First-principles data

formula  system  method  remark  smallest-magnitude principal value of the ²⁹Si hyperfine tensor [MHz]  ²⁹Si principal hyperfine coupling constant (intermediate in magnitude) [MHz]  ²⁹Si A-tensor eigenvalue of greatest magnitude [MHz]
4H-carborundum  Si on the C site paired with vanadium on the Si site, 4H polytype, charge -1, spin 1, on the quasi-cubic site of C and the quasi-cubic site of Si, about C3v symmetry, nucleus: Si with 3 Si at 2.17 to 2.18 Å and 1 V at 2.28 Å, part of the defect, 2.28 Å from the atom with the most spin  HSE06  the isotropic part lacks core polarization  38.4  39.4  39.4